| Compound | Space group | Case | Theory | Result | experiment |
|---|---|---|---|---|---|
| orthorhombic Ta$_2$LiAgS$_6$ | Cmmm | at 4.5 GPa | r²SCAN | first-shell Ta bond distance (max.) 2.411 Å; ΔV/V -4.832 % | - |
| monoclinic Ni$_5$Pd$_3$ | Pm | +1.2% biaxial strain in the (001) plane | PBEsol | DOS within ~0.2 eV of E$_F$ 1.979 states/eV per atom; spin polarisation near the Fermi level -79.93 %; maximum site-projected spin moment 0.794 Bohr magnetons; energy relative to the unstrained structure 3.611 meV/atom; mean in-plane stress σ$_∥$ (positive = tensile) 3.667 GPa | - |
| cubic Ca$_2$SbPSe$_6$ | Fm$\bar{3}$m | - | SevenNet-0 (machine-learned potential) | lowest Γ-point phonon frequency excluding acoustic modes (imaginary reported as negative) -148.0 cm-1 | - |
| tetragonal TaHf$_2$C$_3$ | I4/mmm | - | WC | DOS within ~0.2 eV of E$_F$ 0.220 states/eV per atom | - |
| trigonal TiTlCsF$_6$ | P3m1 | - | LDA | calculated bandgap 3.95 eV | - |
| trigonal ordered AlTe0.25Se0.25S0.5 | #156 | - | LDA | lowest Γ-point phonon frequency excluding acoustic modes (imaginary reported as negative) 24.30 cm-1 | - |
| hexagonal ordered InSe$_{0.5}$S$_{0.5}$ | P$\bar{6}$m2 | - | r²SCAN+rVV10 | atomic volume 28.0 Å^3/atom | - |
| monoclinic IrTe$_2$ | C2/m | -1% biaxial strain in the (001) plane | TPSS | DOS within ~0.2 eV of E$_F$ 0.217 states/eV per atom | - |
| rhombohedral V$_2$Ti$_5$C$_2$N$_5$ | R3m | +3% biaxial strain in the (0001) plane | rev-vdW-DF2 | DOS within ~0.4 eV of E$_F$ 0.481 states/eV per atom | - |
| L12 FePd$_3$ | - | - | LDA (VWN) | total magnetic moment per atom 1.05 μB/atom | saturation moment per atom = 0.975 μB (Cu3Au type (L1_2)) |
| monoclinic AlInAsSb | Pm | - | PBE | atomic volume 29.7 Å^3/atom | - |
| B2 AlPt | - | - | LDA | B$_0$ 215 GPa | - |